Task: estimate the HSE06 result for the Ag$_\text{Hf}$ defect in HfZrO$_4$ (space group Pc) (polar orthorhombic phase, Hf and Zr in alternate (001) planes, charge -2, spin 1/2, about C1 symmetry, nucleus: Ag with 5 O at 2.10 to 2.43 Å, part of the defect and with the most spin) (remark: transition-metal guests' couplings missed their lab check; the orbital term is left out, and may be large).
Answer: weakest principal component of the silver-107 hyperfine interaction 77.6 MHz, ¹⁰⁷Ag HFC tensor eigenvalue with the second-largest absolute value 82.5 MHz, strongest principal component of the silver-107 hyperfine interaction 187 MHz and core-polarization part of the isotropic ¹⁰⁷Ag hyperfine coupling 21.4 MHz